Computed values

r²SCAN run on Mg2InN in Cmcm finished: fraction of daylight transmitted by a 10-nm-thick film = 24 %
r²SCAN run on KNaTeO₃·3H₂O in P31c finished: K c-axis RMS displacement at 298 K = 0.134 Å, root-mean-square displacement of potassium perpendicular to the c axis at 298 K = 0.144 Å, Na c-axis RMS displacement at 298 K = 0.131 Å, root-mean-square displacement of sodium perpendicular to the c axis at 298 K = 0.125 Å, H c-axis RMS displacement at 298 K = 0.181 Å, root-mean-square displacement of hydrogen perpendicular to the c axis at 298 K = 0.171 Å
r²SCAN + spin-orbit coupling run on La3VN5 in I4/mcm finished: magnetic anisotropy constant K = 0.042 MJ/m³, magnetocrystalline anisotropy energy = 0.035 meV per magnetic atom
r²SCAN+rVV10 run on Sn(100)–LiGaO₂(100) (β-NaFeO2 type) interface (remark: this method failed a lab check: a work of adhesion's change between two substrates) finished: ideal work of separation (W_sep) = 0.59 J/m^2, W_adh (upper limit 2 × metal surface energy) = 0.59 J/m^2, contact angle θ = 90 deg
r²SCAN with HSE06 band edges run on Ca2VO4Cl in Pbcm, La on Ca's site, site 4d at 0.36 0.53 0.25, in the growth that favours it most (remark: further charges may be stable) finished: defect formation energy at the valence band maximum (q = 0) = 0.83 eV
r²SCAN run on Y₂HfIr₄Ga₃ in P-4m2 finished: single-crystal elastic constant C44 = 10.7 GPa
r²SCAN + spin-orbit coupling run on CuMnSe₂ in P-42m finished: Mn orbital moment for magnetization along the c axis = 0.024 μB, Se orbital moment for magnetization along the c axis = 0.016 μB, orbital magnetic moment of manganese with spins along the a axis = 0.020 μB, orbital magnetic moment of selenium with spins along the a axis = 0.014 μB
DD-RSH-CAM run on HoMoB4 in Pbam, B vacancy, site 4h at 0.21 0.81 0.5 (remark: 4f levels left out) finished: (+/0) charge transition level above the VBM = 0.13 eV, (+/0) charge transition level below the CBM = 0.24 eV